Task: estimate the r2SCANh result for Sc2Hf3Co3Cu2Sn2Sb3 (Imm2).
Answer: ΔHf -0.6 eV atom⁻¹

Q: What does r2SCAN+rVV10 give for InSe4TeTl (I-4)?
A: The density ρ is 6.25 g/cm^3, the signed distance to the hull of all other phases (positive above) is 60 meV per atom and the atomization energy per atom is 2.94 eV atom⁻¹.

Q: What does r2SCAN give for BO4V (P21/c)?
A: The density ρ is 2.40 g/cm^3, the signed distance to the hull of all other phases (positive above) is 22 meV per atom and the atomization energy per atom is 6.19 eV atom⁻¹.

Task: estimate the r2SCAN+rVV10 with independent particles and HSE06's gap, at long wavelengths result for TiSn5O12 (P2/c) (gap: HSE06, wavelength: 589, thickness: 500).
Answer: index of refraction n(λ → ∞) at the independent-particle level 2.03 and IPA birefringence Δn(0) in the static limit 0.043

Task: estimate the r2SCAN+U result for AlBe3CuO5 (P63mc).
Answer: ΔHf -2.8 eV atom⁻¹

Q: What does r2SCAN give for Lu2Ge2O7 (P21)?
A: The ΔHf is -2.7 eV atom⁻¹.

Q: What does r2SCAN+rVV10 give for FeK8S16Sb7 (C2)?
A: The bulk modulus is 20 GPa.

Q: What does r2SCAN give for AlReRuSi2 (I4mm)?
A: The mean linear thermal expansion coefficient at 300 K within the full quasi-harmonic approximation (r2SCAN) is 6.9 10⁻⁶/K, the proportion of the positive part of the thermal expansion coefficient α at 300 K cancelled by phonons with Grüneisen parameter γ < 0, from the r2SCAN functional is 0.00 %, the lowest principal thermal expansivity at 300 K from r²SCAN is 6.7 10⁻⁶/K and the maximum directional CTE α_max (r2SCAN, 300 K) is 6.7 10⁻⁶/K.

Task: estimate the HSE06 result for CaZn(SO4)2 (C2/m).
Answer: average volume per atom 13 A^3/atom

Q: What does r2SCAN give for the (10-12) facet of AgAlZn (P-3m1)?
A: The electron work function is 4.3 eV.

Task: estimate the r2SCAN result for AsGe (C2/c).
Answer: modulus of elasticity in shear 13 GPa and Young's modulus E 32 GPa

Task: estimate the r2SCAN result for the (113) facet of Co5Nb (P4/mmm).
Answer: surface formation energy 2.5 J m⁻²